Calculated properties

Compound  Symmetry  Case  Theory  Remark  Result
BaZn2AsSb  P4/nmm  (100) surface, 9.7 Å film  r2SCAN+SOC  doubtful: it includes the strain energy of another functional's geometry  surface energy 0.50 J/m²
Zr2O(001) surface  P4_2/mnm  4.9-Å-thick slab  HSE  -  work function 3.34 eV
Hf2IrSi2  -  film with its surfaces parallel to the (100) planes, slab thickness of about 8 Å, indexed in the ordered cell, Ir atoms nearest the surface replaced with Co  vdW-DF2  doubtful  work function 4.48 eV
KNbO3  Amm2  Zr substituting for Nb, 1 in 8  r²SCAN  -  substitution energy 0.51 eV
Mn5Co2  C2/c  -  r²SCAN  -  volume 10.2 Å³ per atom
ordered Hf0.8Ti0.2C(100) surface  I4/m  3.6-Å-thick slab  SG4  doubtful: it includes the strain energy of another functional's geometry  surface energy 2.82 J/m²
magnesium acetylide  P4_2/mnm  Au(Mg) center, 1/16 substitution  r²SCAN  -  substitution energy 3.76 eV
Ba2Cu3Se2O2(100) surface  I4/mmm  4.0-Å-thick slab  vdW-DF2  doubtful  density of states within about 0.2 eV of the Fermi level 0.446 states/eV per atom